We ran r²SCAN+rVV10 on Pa₂RbFrTe₆ in Fm-3m, No. 225 and found that its mass density is 6.18 g/cm^3 and its E_hull (compound itself excluded from the hull) is 26 meV atom⁻¹.
When needle-like SrHfSe3 in Pnma is calculated with r²SCAN+rVV10, the ΔHf is -1.88 eV/atom.
We ran r²SCAN on NbGd₂O₅ in P4/n, No. 85 and found that its volume per atom is 12.1 Å3/atom.
We ran r²SCAN+U on Ru₃O₈ in P2₁/c, No. 14 and found that its volume per atom is 10.8 Å3/atom.
We ran r²SCAN+rVV10 on anti-Ruddlesden–Popper Ba4As2O in I4/mmm and found that its magnetization M is 0.00 μB per atom.
We ran r²SCAN+U on TiGaSc₂O₅ in P2₁/m, No. 11 and found that its magnetization M is 0.00 μB per atom.
When PtPdFe₂ in P4/mmm, No. 123 (double counting: fixed, bands: r2scan, kelvin: 600) is calculated with r²SCAN+DMFT at 600 K with a fixed double counting, paramagnetic, the PM-state E_gap (DMFT) is 0.0 eV, the largest long-time local moment (z component, paramagnetic DMFT) is 2.63 Bohr magnetons and the largest equal-time local moment along one axis in DMFT is 2.84 Bohr magnetons.
When CoMo₃P₄ in P6₃/mmc, No. 194 is calculated with r²SCAN+rVV10, harmonic, the minimum optical phonon frequency at q = 0 (r2SCAN, imaginary given as negative) is 68 cm^-1, the r2SCAN frequency of the highest-lying Γ phonon before the LO-TO correction is 433 cm^-1, the minimum r2SCAN phonon frequency at cell-doubling zone-boundary points (negative if imaginary) is 35 cm^-1, the r2SCAN imaginary soft-mode frequency (most negative value, 0 if none) is 0 cm^-1, the highest lattice vibrational frequency from the r2SCAN meta-GGA is 446 cm^-1 and the ⟨ωph⟩ (r2SCAN) is 282 cm^-1.
We ran r²SCAN+rVV10 on Ti₄Te₅ in C2/m, No. 12 (remark: the magnetic order is undecided) and found that its magnetization M is 0.22 μB per atom.
We ran r²SCAN+rVV10 on As₂TeS₂ in P-1, No. 2 and found that its calculated band gap Eg is 0.28 eV.
When CdCs₄SbAs in R3m, No. 160 is calculated with r²SCAN, the ΔHf is -0.57 eV/atom.
When V₂ZrO₅ in P2₁/c, No. 14 is calculated with r²SCAN+U, the ΔHf is -2.97 eV/atom.
When InZn₄P₅ in P2₁/m, No. 11 is calculated with r²SCAN+rVV10, the mass density is 4.49 g/cm^3, the E_hull (compound itself excluded from the hull) is 38 meV atom⁻¹ and the atomisation energy per atom is 2.97 eV/atom.
When the (110) surface of GaCuMn₂ in P4/mmm, No. 123 is calculated with r²SCAN, the vacuum work function is 4.05 eV.
When Ni₅VSi₃ in Pnma, No. 62 is calculated with r²SCAN, the shear modulus is 65.6 GPa and the Young modulus is 177 GPa.
When ScCu₂O₄ in C2/c, No. 15 is calculated with spin-polarised G0W0@HSE06, the HSE06+G0W0 offset of the lowest empty d level above the conduction band minimum is 0.00 eV.